DFT results

Crystal, System, Functional, Remark, Highest temperature of the ALD window (scanned from 50 to 400 °C) [°C]
"thermal ALD of Rh on Rh(111) from Rh(acac)(CO)2, then O2, then NH3", "doses: 10 Pa for 2 s then 100 Pa for 10 s then 100 Pa for 10 s, with 5 s purges, acac: acetylacetonate", a mean-field microkinetic model on optB88-vdW//rev-vdW-DF2 (worse than guessing on published processes), "this model missed its lab check; depends on steps whose barriers are unknown; the model has no sink for the precursor's carbon, so any that stays limits growth; no sign that the precursor is stable", 225